Computed values

[HSE06] an O vacancy with added 2 H near the interface of amorphous HfO2 on amorphous Al2O3, 0.1 Å into the amorphous Al2O3 from interface 1 (remark: one site in one model; not checked against measurements): binding energy (positive if bound) relative to 2 free H atoms (charge 0 before and after) = 5.92 eV, binding energy (positive if bound) relative to 2 free H atoms (Fermi level at the CBM of amorphous HfO2) = 5.23 eV
[DD-PBE0 on HSE06 geometries] magnesia, fluorine–boron complex (F_O–B_Mg), charge -1, spin 1/2, about Cs symmetry, nucleus: O with 5 Mg at 1.95 to 2.06 Å, 2.56 Å from the atom with the most spin, mean of 2 alike: isotropic ¹⁷O hyperfine coupling a = -19.6 MHz, axial ¹⁷O hyperfine coupling b (A∥ = a + 2b) = -3.26 MHz, quadrupole coupling eQVzz/h of ¹⁷O = 1.49 MHz, net spin on the atom (in its Voronoi cell) = 0.025 electrons
[PBEsol on r²SCAN geometries] F-modified α-Al2O3(0001) (O → 2 F, 5.1 nm⁻², from the bare surface), recoil ejection of AlF from the surface, AlF kicked collectively along the outward normal, 2 Al–O + 2 Al–F bonds to the surface, Al depth 1.15 Å below the top atom, cell area 1.37 nm², 0 K (remark: not checked against measurements): frozen-atom removal energy (to take neutral AlF far away with every atom frozen) = 11.14 eV
[HSE06] YAG (yttrium aluminum garnet) [Ia-3d, No. 230], calcium on the yttrium site (Ca_Y), atoms exchanged with reservoirs of the pure elements (remark: a lower state may be missing; a hybrid suits this metal reservoir poorly; not checked against measurements): formation energy with Fermi level in mid gap = 2.57 eV, most stable charge with Fermi level in mid gap = -1 e, formation energy with Fermi level at valence band top (charge +1) = 4.17 eV, formation energy with Fermi level at valence band top (charge -1) = 5.71 eV
[rev-vdW-DF2] Ir(CH2CHCHCH2)Cp adsorbed on Ir(211) precovered with 5.5 H per nm², 1.82 nm² cell (remark: this method missed its lab check on clean surfaces): formation energy (against Ir(CH2CHCHCH2)Cp(g)) = -3.32 eV, change in adsorption energy from the clean surface (positive if weaker) = 1.14 eV
[HISS] A-type lanthanum(III) oxide, carbon on the lanthanum site (C_La), total magnetic moment 2 μB for q = +3 and 1 μB for q = +2 (remark: the same atoms are lower as another defect; such values missed their lab check): emission width at 0 K (electron capture at charge +3) = 0.49 eV
[PBE0-D3(BJ)/SMD//B3LYP-D4] oxidation by CH3C(O)OOH(aq) of the Si-C bond of the Si(OH)2F-CH3 cluster, a model of low-k organosilicate, 3 addl. explicit H2O, 1 M etchant, alt. path (not lowest found), stepwise oxidation (remark: this method missed its lab check): Gibbs energy barrier at 25 °C (largest rise from the reactants or any minimum reached first) = 133.0 kJ/mol
[r²SCAN+rVV10] Cl2* on rutile SnO2(110) fluorinated with 4.7 on-top and 4.7 bridging F per nm², intact molecule, surface coverage 0.78 nm^-2 (remark: the gap nearly closes, so it's sensitive to the cell and method): deformation energy of the surface = 0.01 eV, deformation energy of the adsorbate = 0.00 eV, interaction energy of the deformed adsorbate and surface = -0.36 eV, nonlocal dispersion term of the adsorption energy = -0.19 eV, zero-point energy change on adsorption = 0.02 eV, highest harmonic wavenumber of the adsorbate = 545 cm-1
[BEEF-vdW on rev-vdW-DF2 geometries] bare Ag(111) surface, ordered monolayer of the carboxylic acid C13H23F3O2 (R-COOH → RCOO* + ½ H2, R = 12,12,12-trifluorododecyl), coverage 4.63 molecules nm⁻², 1 per surface cell (remark: this kind of calculation missed its lab check; such changes were mostly too negative): change in work function on coating = 1.34 eV
[r²SCAN+rVV10] zinc-blende ZnS(110), with one H2S for each top Zn, a third of them split into SH and H, C atom (in C2H6S; bonded to 2 H, C and S) of reacted EtSH (bonded to the surface, from which H2S came loose), coverage 0.82 per nm² (remark: the surface is metastable, as it has a lower form; other products may be lower): bond length C-H = 1.09 Å, bond length C-C = 1.51 Å, bond length C-S = 1.83 Å, height above the adsorbate-free surface's top heavy atom = 1.2 Å
[HSE06] Ga replacing Si near the interface of Si3N4 on the polar Al0.25Ga0.75N surfaces, 2.8 Å into the amorphous Si3N4 from interface 2, the N face, (000-1), of Al0.25Ga0.75N against Si3N4, at a site bonded to 4 N, Fermi level at the VBM of Al0.25Ga0.75N, against α-Ga and Si (remark: one site in one model; not converged with the cell's size; a hybrid's energy for a metal is a doubtful reference; not checked against measurements): formation energy (charge +1) = -1.35 eV, formation energy (charge 0) = 0.84 eV, formation energy (charge -1) = 2.33 eV, formation energy (charge -3) = 11.67 eV
[transition-state theory on rev-vdW-DF2//r²SCAN+rVV10] amorphous SiO2 with 1.4 free OH per nm², etch step (*O)2Si(OH)2 + H2O(g) → (*O)Si(OH)3 + *OH (H2O breaking the Si-O back bond, with a neighbouring group of the surface as the proton's relay; once the site has reacted with 1 H2O), at the Si that starts bonded to O at 1.61, O at 1.62, O at 1.63 and O at 1.63 Å, whose 1.63 Å bond breaks, 1.45 nm² cell (remark: r2SCAN+rVV10 missed its lab check on barriers; one patch of a glass that a learned potential made; one site of one small amorphous model; the surface is metastable, as it has a lower form): log10 of the rate of crossing the barrier in s⁻¹ (from the gas at 1 Torr, per free site, 25 °C) = -29.0, log10 of the rate of crossing the barrier in s⁻¹ (from the gas at 1 Torr, per free site, 250 °C) = -15.8, log10 of the rate of crossing the barrier in s⁻¹ (from the gas at 1 Torr, per free site, 600 °C) = -8.6, log10 of the rate constant of crossing the barrier in s⁻¹ (from the adsorbed state, 25 °C) = -26.0, log10 of the rate constant of crossing the barrier in s⁻¹ (from the adsorbed state, 250 °C) = -9.3, log10 of the rate constant of crossing the barrier in s⁻¹ (from the adsorbed state, 600 °C) = -0.4
[PBEsol] Co [P63/mmc], free-standing 1.19 nm thick (0001) film, 6 atomic layers, with 9.6 F atoms/nm² adsorbed in an ordered layer on the top face, 300 K, current along [11-20] (remark: not checked against measurements; for the clean film: a lower magnetic state may have been missed): ratio to the clean film's ballistic conductance (along the same crystal direction) = 0.759
[optB88-vdW//rev-vdW-DF2] the reaction Rh(acac)(CO)2* → Rh(acac)(CO)* + CO* on Rh(111) precovered with 11.4 Al per nm², 1.57 nm² cell, acac: acetylacetonate (remark: the same calculation in rev-vdW-DF2 missed its lab check on clean surfaces' barriers; the layer has a lower arrangement that the search missed; the surface itself rearranges; the search may have missed a lower arrangement of the layer): energy of the transition state relative to the gas-phase reactant = -3.63 eV
[HSE06 ΔSCF on r²SCAN+rVV10 geometries] (2×1)-reconstructed Si(100) surface with one Si–OH and one Si–H per dimer, all Si–OH on the same side of the row, Sn atom (in C6H18N3Sn; bonded to 3 N, and to O of the surface) of the adsorbed product of the step O-H* + Sn(NMe2)4 → O-Sn(NMe2)3* + HNMe2, surface concentration Γ = 0.85 nm⁻² (remark: its lab check passed, but had no case like this; the surface is metastable, as it has a lower form; its calibration, in a metal, may not carry over; the product may have lower forms; less sure, as electrons probably drifted into a level that the hole pulls down): core-level Sn 3d5/2 binding energy (from the vacuum level of the adsorbate-free surface, calibrated to one measured line) = 491.56 eV
[rev-vdW-DF2] the reaction SiHCl3* → SiHCl2* + Cl* on Si-terminated TaSi2(10-12) precovered with 11.8 Si per nm², 1.53 nm² cell (remark: this method missed its lab check on clean surfaces' barriers): activation barrier from the adsorbed reactant = 0.57 eV, reverse activation barrier from the separately adsorbed products = 1.64 eV, energy of the transition state relative to the gas-phase reactant = 0.08 eV
[DD-RSH-CAM] LiNbO3-type lithium metatantalate, iron on the lithium site (Fe_Li) (remark: less sure for a partly filled d or f shell; this method missed its lab check): transition level above valence band (+2/+1) = 4.25 eV, transition level below conduction band (+2/+1) = 2.29 eV
[r2SCAN] non-crystalline Ga-Zn oxide of metal composition Ga:Zn = 1:2, Zn atom (bonded to 4 O; 3.00 Å from the defect) at interstitial H (charge -1; as H on metal; nearest metals Zn at 1.6 Å, Zn at 2.0 Å, Zn at 2.7 Å, Zn at 2.9 Å and Zn at 3.0 Å) (remark: such values missed their lab check; a learned potential made the glass; usually not the lowest form at this charge; includes a lasting rearrangement of the glass): quadrupole coupling C_Q of ⁶⁷Zn = 38.7 MHz, field-gradient asymmetry η = 0.21
[HSE06] oxygen interstitial close to the amorphous Al2O3/amorphous In3GaZn2O8 interface, within amorphous Al2O3, 1.5 Å off interface 2, attached to 2 O in charge state q = +2, to 2 Al and 1 Ga in charge state q = -2 (remark: one site in one model): net spin moment (charge state +2) = 0.00 μB, length of the O atom's shortest bond, to O (charge state +2) = 1.416 Å, intrinsic atomic orbital (IAO) charge of the O atom (charge state +2) = 0.02 e
[r²SCAN+rVV10] β-Si3N4(0001) (NH2: 6.0 nm⁻², NH: 6.0 nm⁻²), band of the Si-N stretch of NH2 bonded to Hf and Si (one mode per cell) at the reacting site after the step N-H* + Hf(NEtMe)4 → N-Hf(NEtMe)3* + HNEtMe, A_cell = 1.5 nm² (remark: not checked against measurements; the product may have lower forms): infrared intensity (per cell, field normal to the surface) = 49 km/mol
[HSE06] 4H-SiC [P63mc], S on C's site next to a vacancy of Si, on the hexagonal site of C and the quasi-cubic site of Si, net spin 1 μB at charge -1 and 0 μB at charge -2 (remark: such values missed their lab check): relaxation energy (charge -1, from the geometry of charge -2) = 0.37 eV, Huang Rhys factor (charge -1, from the geometry of charge -2) = 5.2, effective phonon energy (charge -1, along the -1/-2 configuration coordinate) = 62 meV, relaxation energy (charge -2, from the geometry of charge -1) = 0.41 eV, Huang Rhys factor (charge -2, from the geometry of charge -1) = 5.6, effective phonon energy (charge -2, along the -1/-2 configuration coordinate) = 66 meV
[LAK on r²SCAN geometries] amorphous In-Ga-Zn oxide (In:Ga:Zn = 1:1:2), O atom (bonded to 1 In and 2 Zn; 3.88 Å from the defect) at an O vacancy with one H 3.4 Å away (charge -1; as H on metal; the missing O was bonded to 1 Ga and 3 Zn; the metals nearest to the vacant site are Zn at 1.5 Å, Ga at 1.6 Å, Zn at 2.8 Å, Zn at 3.3 Å and Zn at 3.4 Å) (remark: such values missed their lab check; a learned potential made the glass; metals trap two of the electrons, and in HSE06 such forms are almost never as stable as charge +1): quadrupole coupling C_Q of ¹⁷O = 5.36 MHz
[r²SCAN+rVV10] fluorine occupying one sulfur site in a single layer of 2H-MoS2 in vacuum with both in-plane lattice constants expanded by 2% (remark: not checked against measurements): formation energy when neutral (from F2 gas and α-S) = -0.59 eV
[HSE06] monoclinic hafnium dioxide, tantalum–strontium complex (Ta_Hf–Sr_Hf), charge -2, spin 1/2, about C1 symmetry, nucleus: Ta with 7 O at 1.94 to 2.29 Å, part of the defect and with the most spin (remark: transition-metal guests' couplings missed their lab check; much of the isotropic part may be the PAW potential's error; the PAW potential made test molecules' isotropic parts too large; the orbital term is left out, and may be large; the isotropic part lacks core polarization; in a test radical the isotropic part was over 25% off the all-electron value): principal ¹⁸¹Ta hyperfine value (smallest in size) = -362 MHz, principal ¹⁸¹Ta hyperfine value (middle in size) = -412 MHz, principal ¹⁸¹Ta hyperfine value (largest in size) = -601 MHz